First-principles data

clean Ru(0001) compared with amorphous SiO2 with an OH density of 4.1 nm⁻², initial uptake of pentakis(dimethylamido)tantalum after the inhibitor acetic acid (100 Pa; a full layer wherever it stays), precursor at 10 Pa by transition-state theory on rev-vdW-DF2//r2SCAN+rVV10 (no better than guessing on published processes) (remark: this method missed its lab check on sticking probabilities; first steps on ideal surfaces, not a film's selectivity; one patch of a glass that a learned potential made; the slab has a lower form; this approach missed its lab check on selectivity; uptake on Ru(0001) is rough) → log10(R_Ru(0001)/R_SiO2) for uptake at 150 °C -40.7